DFT results

Formula & Space group & Case & Theory & Remark & ΔEf [eV per atom] \\
\hline
orthorhombic Ti4Al2BiSb & No. 47 & 1/1 SL & SCAN & doubtful: it includes the strain energy of another functional's geometry & -0.3 \\